{"compound": "elpasolite-type Cs₂NaAlF₆", "system": "+2% isotropic strain within the (001) plane", "method": "PBEsol", "energy relative to the unstrained cell [meV/atom]": 1.735, "mean in-plane stress, positive in tension [GPa]": 0.866}
{"compound": "Li4OBr2", "space_group": "I4/mmm", "system": "+0.75% uniaxial strain along [110]", "method": "HSE06+BSE", "refractive index at 589 nm with excitons": 2.020}
{"compound": "NaCaAt₃", "space_group": "P6₃/mmc", "method": "PBEsol", "formation energy [eV/atom]": -1.3}
{"compound": "HfWSi", "space_group": "Ima2", "method": "HSE06", "computed band gap [eV]": 0.0}
{"compound": "K₂AsOF₅", "space_group": "I4mm", "method": "r²SCAN", "remark": "doubtful", "hole mass (harmonic mean over directions) [m_e]": 3.857}
{"compound": "Hf₂PdSi₂", "space_group": "Immm", "system": "at 3 GPa", "method": "HSE06", "volume [Å³/atom]": 16}
{"compound": "TiCo2Pt", "space_group": "P4/mmm", "system": "-1.5% biaxial strain in the (001) plane", "method": "r²SCAN", "remark": "doubtful", "strain normal to the (001) plane [%]": 1.624}
{"compound": "wolframite-type gallium niobate", "method": "r²SCAN", "remark": "without LO-TO splitting", "highest zone-center phonon frequency [cm-1]": 826}
{"compound": "ZrTiIr6", "space_group": "P4/mmm", "method": "PBEsol", "computed band gap [eV]": 0.0}
{"compound": "Mg3HgSe2Te2", "space_group": "R3m", "method": "LDA+U", "hole mass (harmonic mean over directions) [m_e]": 0.164}
{"compound": "BaCu₂HfS₄", "space_group": "I222", "system": "uniaxial strain ∥ [100]: +2.4%, transverse dimensions constant", "method": "PBEsol", "energy relative to the unstrained cell [meV/atom]": 3.425, "uniaxial stress, positive in tension [GPa]": 1.985}
{"compound": "In4As3P", "space_group": "Cm", "method": "r²SCAN", "density [g/cm³]": 5.341, "mean distance to the nearest neighbour [Å]": 2.604, "lattice constant a [Å]": 15.88, "lattice constant b [Å]": 4.277, "lattice constant c [Å]": 7.400, "β of the conventional cell [°]": 117.8}
{"compound": "NaLiHg2I6", "space_group": "Cm", "method": "PET-OMat-S (machine-learned potential)", "formation energy [eV/atom]": -0.8}
{"compound": "W₃MoS₄O₄", "space_group": "Pm", "system": "-3% uniaxial deformation along [100]", "method": "r2SCAN+D3(BJ)", "lowest optical phonon at the zone centre (negative if imaginary) [cm⁻¹]": 16.59}
{"compound": "Ca2SbI", "space_group": "R-3m", "method": "SCAN+rVV10", "mean electron effective mass [m_e]": 0.39}
{"compound": "Sc2VAlN", "space_group": "P4/mmm", "method": "r²SCAN", "volume [Å³/atom]": 16}
{"compound": "SrAu₂Te₂", "space_group": "I4/mmm", "method": "HSE06", "computed band gap [eV]": 0.4}
{"compound": "Sc₂InAlN₄", "space_group": "Cmmm", "method": "PBEsol", "remark": "without LO-TO splitting", "highest zone-center phonon frequency [cm-1]": 654}
{"compound": "CaAl₂As₂", "space_group": "R-3m", "method": "r²SCAN", "formation energy [eV/atom]": -0.8}
{"compound": "Mo₃SSe₃Te₂", "space_group": "P3m1", "system": "in the unit cell of Zr₃SSe₃Te₂", "method": "PBEsol+DMFT", "largest lasting moment of a d shell in the paramagnet [μB]": 1.857, "largest instantaneous moment of a d shell [μB]": 2.461}
{"compound": "γ-TiAl", "space_group": "P4/mmm", "system": "-3% uniaxial strain along [001]", "method": "HISS", "lowest optical phonon at the zone centre (negative if imaginary) [cm⁻¹]": 301.1}
{"compound": "wurtz-stannite CdCu₂SiS₄", "system": "in the unit cell of MnCu₂SiS₄", "method": "SevenNet-l3i5 (machine-learned potential)", "remark": "without LO-TO splitting", "highest zone-center phonon frequency [cm-1]": 512}
{"compound": "Cs3NaMoWO8", "space_group": "P3m1", "method": "WC", "remark": "doubtful: it includes the strain energy of another functional's geometry", "formation energy [eV/atom]": -2.2}
{"compound": "SnGe6Si", "space_group": "I-4", "system": "+3% biaxial strain in the (001) plane", "method": "GFN1-xTB (tight binding)", "energy relative to the unstrained cell [meV/atom]": 13.23, "mean in-plane stress, positive in tension [GPa]": 2.782}